Computed values

[DFT (r2SCAN)] Ir8Co (I4/mmm): B0 = 350 GPa
[DFT (r2SCAN)] Fe2U3Si7 (Cmmm): B0 = 128 GPa
[r2SCAN+rVV10] In32PtHg7Se24 (P1): B0 = 23 GPa
[r2SCAN+U] PbNi2F6 (P-31m): B0 = 81 GPa
[r2SCAN+rVV10] AlZnPS (R3m): B0 = 85 GPa
[r2SCAN+U] MnGe2O6 (P42/mnm): B0 = 251 GPa
[DFT (r2SCAN)] Ca4Ta2O9 (P-3c1): B0 = 128 GPa
[DFT (r2SCAN)] PdLa3Sb2 (Pnma): B0 = 63 GPa
[DFT (r2SCAN)] ZrLiSb (P4/nmm): B0 = 39 GPa
[r2SCAN+U] MoSc2O6 (P321): B0 = 168 GPa
[r2SCAN+U+rVV10] MoCoTeO6 (P21212): B0 = 71 GPa
[r2SCAN+rVV10] CdPb2O2Cl2 (C2/m): B0 = 36 GPa